CaLaMgTaO₆ (space group P2₁)
functional: derived from first-order quasi-harmonic phonons in HSE06 (with r²SCAN's k-mesh correction)
relaxation strength for thermoelastic damping at room temperature from HSE06: 12.35 parts per thousand